DFT results

When tetragonal SrRu₂Ga₂ [I4/mmm] is calculated with DFT-r2SCAN, the density of electronic states g(E) within roughly 0.2 eV on either side of the Fermi level is 1.020 states/eV per atom. When tetragonal ordered Ta₀.₇₅Nb₀.₂₅Ru [I4/mmm] is calculated with WC, the density of electronic states g(E) within roughly 0.2 eV on either side of the Fermi level is 0.827 states/eV per atom. When tetragonal Sc₅SiTe₄ [I4/m] (+4.5% biaxial strain in (001), no Poisson relaxation) is calculated with DFT-PBEsol, the density of electronic states g(E) within roughly 0.2 eV on either side of the Fermi level is 0.633 states/eV per atom, the E_strain is 42.06 meV atom⁻¹ and the ⟨σ_∥⟩ (tension positive) is 5.395 GPa. When cubic Ta₇Ru [Im3̄m] is calculated with MS-B86bl, the density of electronic states g(E) within roughly 0.2 eV on either side of the Fermi level is 1.097 states/eV per atom. We ran DFT-PBEsol on orthorhombic HfFe₂Sn₃ [Cmmm] and found that its density of electronic states g(E) within roughly 0.2 eV on either side of the Fermi level is 0.736 states/eV per atom. We ran DFT (LDA) on cubic FePt₂Ge [Fm3̄m] and found that its density of electronic states g(E) within roughly 0.2 eV on either side of the Fermi level is 1.191 states/eV per atom, its average band velocity magnitude at E_F is 3.215 10⁵ m/s, its degree of spin polarisation around E_F is -55.93 % and its largest local spin magnetic moment μ_spin is 2.714 μB. We ran vdW-DF3-opt2 on trigonal PbCdSnTe₃ [P3m1] and found that its density of electronic states g(E) within roughly 0.2 eV on either side of the Fermi level is 0.103 states/eV per atom. When orthorhombic MoRu₆Co [Cmm2] (+1.6% uniaxial deformation along [010]) is calculated with DFT (LDA), the density of electronic states g(E) within roughly 0.2 eV on either side of the Fermi level is 1.018 states/eV per atom.